Calculated properties

LaRu2Ga2 [I4/mmm], Pd_{Ru}, 1 of 10 replaced | r2SCAN meta-GGA | average DOS within approximately ±0.4 eV of the Fermi level: 0.623 states/eV per atom
IrZnGa4 [I4/mcm], neutral Ga_{Ir}, 24 atoms/cell | r2SCAN+SOC | average DOS within approximately ±0.4 eV of the Fermi level: 0.355 states/eV per atom